Simulation summary

Formula	Space group	System	Method	Remark	Result	experimental value
InCl	-	two-dimensional crystal	HSE06@PBE	-	E_vac − E_VBM 5.7 eV	-
MgZnO2	-	(11-20)-oriented film, about 8 Å thick ({110} on the underlying cubic axes)	DFT (PBEsol)	-	E_vac − E_VBM 4.7 eV	-
quaternary Heusler VFeCoAl	-	neutral Vac(Co), 32-atom cell	DFT (PBEsol)	-	near-Fermi-level density of states (DOS, window half-width ≈ 0.4 eV) 0.803 states/eV per atom; spin polarisation in the vicinity of the Fermi level 29.86 %; total spin moment per cell 4.605 Bohr magnetons; maximum local spin moment 0.577 Bohr magnetons	-
Zn2SeTe	P3m1	(11-20) surface plane, 8.3 Å film	HSE06@PBE	-	calculated lowest direct bandgap 2.792 eV	bulk ZnSe0.5Te0.5 (alloy, F-43m): band gap 2.12 eV
Lu2TaNbO8	P2	N(O) (site 1 of 4), 1 in 16	r²SCAN+rVV10	doubtful: it includes the strain energy of another functional's geometry	substitution energy E_sub 5.3 eV	-
CaZrAl2Pb2	I4mm	-	DFT (PBEsol)	doubtful: it includes the strain energy of another functional's geometry	heat of formation -0.2 eV/atom	-
CdI2-type MgI2	P-3m1	sheet, 1 layer	r²SCAN+D3(BJ)	-	energy of cleavage 0.2 J/m²	-
Al2TaNbO8	Pnc2	neutral V(Ta), 48-atom cell	r²SCAN0	doubtful	calculated largest energy gap near the Fermi level 3.808 eV	-
Al2TeSe	-	two-dimensional crystal	PBE+D3(BJ)	doubtful	EA 3.6 eV	-
IrPtCu2Al8	P422	-	PET-MAD-S 1.6 (machine-learned potential)	-	incompressibility 124 GPa	-
2H-AgCoO2	P63/mmc	neutral O vacancy, 32-atom cell, from the pure elements	r²SCAN+rVV10	-	E_form 3.8 eV	-
Cd2HgS3	I-4m2	-	DFT (PBEsol)	-	lattice parameter a 4.142 Å; c-axis length 17.53 Å	-